Simulation summary

Task: estimate the r2SCANh, of the electrons alone, at long wavelengths result for Li3Ta3OS2F12 (space group P4/n, #85).
Answer: refractive index 1.609 and birefringence 0.373

Q: What does PBEsol+U, on the structure from r2SCAN+U, of the electrons alone, at long wavelengths give for Nb2VO4 (space group Pnnm, #58)?
A: The refractive index is 3.168 and the birefringence is 1.239.